DD-RSH-CAM run on MgZn7Se8 in F-43m, Sb on Se's site, an ordered alloy, on the 16e site with 4 Zn neighbours at a mean 2.47 Å (remark: a charge may not be stable; this method missed its lab check) finished: transition level above valence band (+3/+2) = 0.32 eV, transition level below conduction band (+3/+2) = 2.88 eV, transition level above valence band (+2/+1) = 0.45 eV, transition level below conduction band (+2/+1) = 2.75 eV
HSE06 on r2SCAN geometries run on an extra Au atom in hydrogenated amorphous silicon carbonitride (SiCN:H) with 39% H, mean over cells' lowest sites (remark: not checked against measurements; the glass is a bond-switching model) finished: transition level above valence band (+1/-1) = 1.99 eV
G0W0@r2SCAN + r2SCAN relaxation energies run on zircon-type HfSiO4, Pt in an interstitial position (remark: a lower state may be missing; spin-orbit coupling matters here, and is left out; less sure for a partly filled d or f shell; an unsure finite-size correction; a charge may not be stable; the host's gap may be too narrow; not converged with the cell's size; not checked against measurements) finished: transition level above valence band (+4/+3) = 1.55 eV, transition level above valence band (+3/+2) = 1.74 eV
r2SCAN with HSE06 band edges run on cubic ZnSe, Mn in an interstitial position (remark: a lower state may be missing; less sure for a partly filled d or f shell; the host's gap may be too narrow) finished: transition level above valence band (+2/+1) = 1.80 eV, transition level below conduction band (+2/+1) = 0.62 eV
HSE06 run on beta-Ga2O3, substitutional Na on the Ga site, at the Ga site with 6 O neighbors (average distance 2.00 Å), spin moment 0 μB in the 0 charge state and 1 μB in the -1 charge state finished: transition level above valence band (0/-1) = 1.36 eV, transition level below conduction band (0/-1) = 2.85 eV
r2SCAN+rVV10 with HSE06 band edges run on Ge4Se3S in P-1, substitutional Si on the S site, ordered alloy (remark: a charge may not be stable) finished: transition level above valence band (+2/0) = 0.20 eV, transition level below conduction band (+2/0) = 1.25 eV
DD-RSH-CAM run on rutile GeO2 in P42/mnm, B on O's site (remark: the host's gap may be too wide) finished: transition level above valence band (+3/+1) = 4.03 eV, transition level below conduction band (+3/+1) = 1.17 eV
DD-r2SCAN run on zinc-blende InP in F-43m, interstitial P, net spin 1 μB at charge 0 and 0 μB at charge -1 finished: transition level above valence band (0/-1) = 1.33 eV, transition level below conduction band (0/-1) = 0.15 eV
HISS run on diamond cubic Si, substitutional Se neighboring F in an interstitial position, spin magnetic moments of 0 and 1 μB in charge states +1 and 0, respectively (remark: it has rearranged away from the named sites; this method missed its lab check) finished: transition level above valence band (+1/0) = 1.37 eV, transition level below conduction band (+1/0) = 0.05 eV
rev-vdW-DF2 run on P_Cl substitutional defect in freestanding single-layer β-ZrNCl (remark: such values missed their lab check) finished: transition level above valence band (0/-1) = 1.78 eV, transition level below conduction band (0/-1) = 0.14 eV, transition level relative to the vacuum level (0/-1) = -5.10 eV, transition level above valence band (-1/-2) = 2.16 eV, transition level below conduction band (-1/-2) = -0.25 eV, transition level relative to the vacuum level (-1/-2) = -4.72 eV
HSE06 run on 4H-SiC, substitutional N on the C site neighboring N in an interstitial position, minimum-energy configuration at every charge state (remark: its two charges lie on unlike sites or axes; not checked against measurements) finished: transition level above valence band (+1/0) = 0.76 eV, pressure coefficient of the transition level's height above the valence band (+1/0) = 5 meV/GPa, pressure coefficient of the transition level's depth below the conduction band (+1/0) = -3 meV/GPa
HSE06 on r2SCAN geometries run on added Ru atom in a-AlN, averaged over the lowest-energy site in each cell (remark: not checked against measurements; a learned potential made the glass; charge or spin leaves the guest in some cells) finished: transition level above valence band (+3/+2) = 0.56 eV
DD-RSH-CAM run on normal spinel Al2MgO4, Au in an interstitial position (remark: a lower state may be missing; spin-orbit coupling matters here, and is left out; less sure for a partly filled d or f shell; an unsure finite-size correction; the carriers may be the host's own; a charge may not be stable; the host's gap may be too wide; this method missed its lab check) finished: transition level above valence band (+5/+4) = 1.35 eV, transition level below conduction band (+5/+4) = 7.88 eV
HSE06 run on cubic Sc2O3 in Ia-3, Co in an interstitial position (remark: a lower state may be missing; less sure for a partly filled d or f shell; a charge may not be stable; the host's gap may be too narrow; this method missed its lab check) finished: transition level above valence band (-1/-2) = 5.63 eV, transition level below conduction band (-1/-2) = 0.09 eV
r²SCAN run on wurtzite AlN in P6_3mc, substitutional C on the N site neighboring substitutional Hf on the Al site, minimum-energy configuration at every charge state (remark: one charge would lose its carrier to a band; not checked against measurements) finished: transition level above valence band (0/-1) = 4.96 eV, pressure coefficient of the transition level's height above the valence band (0/-1) = 15 meV/GPa, pressure coefficient of the transition level's depth below the conduction band (0/-1) = 27 meV/GPa
G0W0@r2SCAN + r2SCAN relaxation energies run on rhombohedral YOF, substitutional Cr on the Y site (remark: less sure for a partly filled d or f shell; the carriers may be the host's own; a charge may not be stable; the host's gap may be too narrow; not converged with the cell's size; not checked against measurements) finished: transition level above valence band (+3/+2) = 1.10 eV
r²SCAN run on added Ir atom in a-ZnSnO3, averaged over the lowest-energy site in each cell (remark: not checked against measurements; a learned potential made the glass; charge or spin leaves the guest in some cells; a charge between them is left out, as it didn't stay on the guest; inside a band) finished: transition level above valence band (+3/-1) = 1.38 eV
DD-RSH-CAM run on Dy2O3 in Ia-3, interstitial Pd (remark: a lower state may be missing; less sure for a partly filled d or f shell; the host's gap may be too wide; this method missed its lab check) finished: transition level above valence band (+1/0) = 4.13 eV, transition level below conduction band (+1/0) = 2.60 eV, transition level above valence band (0/-2) = 5.71 eV, transition level below conduction band (0/-2) = 1.01 eV
HSE06 run on lead zirconium titanium oxide (Pb2ZrTiO6) in R3m, substitutional Mn on the Zr site (remark: less sure for a partly filled d or f shell; the host's gap is unsure; this method missed its lab check) finished: transition level above valence band (0/-1) = 1.45 eV, transition level below conduction band (0/-1) = 2.47 eV, transition level above valence band (-1/-2) = 1.90 eV, transition level below conduction band (-1/-2) = 2.02 eV
r2SCAN+rVV10 on r2SCAN geometries run on added Rh atom in a-AlN, averaged over the lowest-energy site in each cell (remark: not checked against measurements; a learned potential made the glass; charge or spin leaves the guest in some cells) finished: transition level above valence band (+2/+1) = 0.03 eV
HSE06 run on hexagonal La2O3 in P-3m1, substitutional Zr on the La site neighboring a vacancy on the La sublattice, minimum-energy configuration at every charge state (remark: not checked against measurements) finished: transition level above valence band (-2/-3) = 5.08 eV
DD-RSH-CAM run on tetragonal TiPbO3, Ar in an interstitial position (remark: the carriers may be the host's own; a lower state may be missing; the guest may have taken a host atom's site; this method missed its lab check) finished: transition level above valence band (+4/+3) = 0.44 eV, transition level below conduction band (+4/+3) = 3.42 eV, transition level above valence band (+3/+2) = 0.70 eV, transition level below conduction band (+3/+2) = 3.16 eV
r2SCAN with HSE06 band edges run on zinc-blende AlP in F-43m, Pt on Al's site (remark: spin-orbit coupling matters here, and is left out; less sure for a partly filled d or f shell) finished: transition level above valence band (+1/0) = 0.87 eV, transition level below conduction band (+1/0) = 1.42 eV, transition level above valence band (0/-1) = 1.31 eV, transition level below conduction band (0/-1) = 0.97 eV
HISS run on α-CaF2, native F interstitial, spin magnetic moments of 1 and 0 μB in charge states 0 and -1, respectively (remark: this method missed its lab check) finished: transition level above valence band (0/-1) = 2.56 eV, transition level below conduction band (0/-1) = 8.04 eV
DD-RSH-CAM + a hydrogenic model with r2SCAN's band mass run on InAl3P4 in P-43m, Se on P's site, an ordered alloy (remark: this method missed its lab check) finished: transition level above valence band (+1/0) = 2.47 eV, transition level below conduction band (+1/0) = 0.08 eV
r²SCAN run on indium gallium zinc oxide (InGaZnO4) in P2/m, substitutional Hf on the In site neighboring a native O interstitial, cations ordered, In site, first shell of 6 O with mean distance 2.19 Å, m_tot = 0 μB at q = +1 and 1 μB at q = 0, metastable (not lowest-energy) state at q = +1 (remark: one charge is never the lowest (negative U); this method missed its lab check) finished: transition level above valence band (+1/0) = 1.25 eV, transition level below conduction band (+1/0) = 0.54 eV
DD-RSH-CAM run on Aurivillius-phase Ta2Bi2SrO9 in Cmc2_1, F in an interstitial position (remark: a lower state may be missing; the guest may have taken a host atom's site; this method missed its lab check) finished: transition level above valence band (+4/+1) = 1.57 eV, transition level below conduction band (+4/+1) = 2.86 eV, transition level above valence band (+1/-1) = 2.11 eV, transition level below conduction band (+1/-1) = 2.32 eV
DD-r2SCAN run on C in Fd-3m, substitutional Mg neighboring H in an interstitial position, spin magnetic moments of 2 and 1 μB in charge states +1 and 0, respectively finished: transition level above valence band (+1/0) = 1.30 eV, transition level below conduction band (+1/0) = 4.28 eV
DD-RSH-CAM run on B-Nb2O5 in C2/c, W in an interstitial position (remark: a lower state may be missing; spin-orbit coupling matters here, and is left out; less sure for a partly filled d or f shell; a charge may not be stable; this method missed its lab check) finished: transition level above valence band (+2/+1) = 4.09 eV, transition level below conduction band (+2/+1) = 0.72 eV, transition level above valence band (+1/0) = 4.11 eV, transition level below conduction band (+1/0) = 0.71 eV
HSE06 run on zinc-blende BN, Ag in an interstitial position (remark: a lower state may be missing; not converged with the cell's size; less sure for a partly filled d or f shell; the host's gap may be too narrow; the guest may have taken a host atom's site; this method missed its lab check) finished: transition level above valence band (+2/+1) = 0.90 eV, transition level below conduction band (+2/+1) = 4.89 eV, transition level above valence band (+1/-1) = 2.93 eV, transition level below conduction band (+1/-1) = 2.86 eV
DD-RSH-CAM + a hydrogenic model with r2SCAN's band mass run on rhombohedral Sb2Te3, Ag in an interstitial position (remark: an unsure finite-size correction; a lower state may be missing; spin-orbit coupling matters here, and is left out; less sure for a partly filled d or f shell; this method missed its lab check) finished: transition level above valence band (+1/0) = 0.28 eV, transition level below conduction band (+1/0) = 0.00 eV
HSE06 run on monoclinic HfO2, substitutional Sr on the Hf site neighboring a vacancy on the O sublattice, O site in a shell of 3 Hf, mean radius 2.08 Å, charge states +2 and +1 with net moments of 0 μB and 1 μB respectively, the +1 state being metastable (remark: one charge is never the lowest (negative U)) finished: transition level above valence band (+2/+1) = 3.85 eV, transition level below conduction band (+2/+1) = 1.87 eV